Simulation summary

AM05 gives zinc silicon nitride [P3m1] a formation energy of -0.5 eV per atom. PBEsol gives VInSrO₄ [I4mm] a density of states within about 0.2 eV of the Fermi level of 0.263 states/eV per atom. LDA gives sodium yttrium fluoride [R-3m] (pressurized to 5 GPa) a lattice constant a of 3.783 Å, a lattice constant c of 17.47 Å, a density of 4.322 g/cm³, a mean distance to the nearest neighbour of 2.189 Å, a shortest distance from F to its first shell of neighbours of 2.099 Å and a longest distance from F to its first shell of neighbours of 2.675 Å. In the lab, NaYF4 (β, fluorite structure, Fm-3m) at ambient pressure shows a density of 3.87 g/cm³ (298 K). PBE predicts that AlCoMnTa [F-43m] has a shear modulus (Hill average) of 123.0 GPa, a Young's modulus (Hill average) of 309.1 GPa, an elastic constant C11 of 374.5 GPa, an elastic constant C12 of 129.7 GPa and an elastic constant C44 of 123.5 GPa. HSE06@PBE predicts that GaInO₃ [P6₃/mmc] has a calculated smallest direct gap of 3.056 eV. Experimentally, GaInO3 (β-Ga2O3 type, C2/m) has a band gap of 3.3 eV (approximate). WC predicts that FeAlBi₂O₆ [R3] (uniaxial strain ∥ [0001]: +1.5%) (remark: not the ground state) has a volume of 12 Å³ per atom. PBE gives Ta2NbMoC4 [R3m] a density of states within about 0.2 eV of the Fermi level of 0.396 states/eV per atom. HSE06 gives GaAlN2 [P3m1] (-1% uniaxial strain along [11-20]) a calculated band gap of 4.2 eV.